Calculated properties

When diffusion of the Si self-interstitial along the (114)[1-10] symmetric tilt grain boundary in C11b MoSi2 is calculated with RPBE (remark: not checked against measurements), the E_segr vs the same defect in bulk MoSi2 (<0 = bound) is -3.08 eV. When diffusion of the interstitial O along the coincidence interface of tetragonal MoSi2(110) with Ru(0001) (heterointerface cell of 7:19 surface cells at 4.2°, Ru lattice strained to fit by 1.6% and 1.3%) is calculated with DFT (PBEsol) (remark: the same calculation in r2SCAN missed its lab check; an idealized interface), the E_segr vs the same defect in bulk MoSi2 (<0 = bound) is -1.50 eV.